First-principles data

MoSi2-type Ti2Pd in I4/mmm by DFT-r2SCAN -> electronic part of the thermal expansion 0.1 ×10⁻⁶ K⁻¹
orthorhombic RhSi by DFT-r2SCAN -> electronic part of the thermal expansion 0.2 ×10⁻⁶ K⁻¹